Computed values

formula, theory, remark, Si-Si distance in the transition state (breaking bond) [Å], magnitude of the transition state's imaginary frequency (rigid slab) [cm-1], net Bader charge on the adsorbate in the transition state [e], zero-point correction to the forward barrier [eV]
Rh(211): Si₂* → 2 Si*, rev-vdW-DF2, "the barrier may be too low, as DFT didn't follow the whole path", 3.78, 97, 1.31, -0.01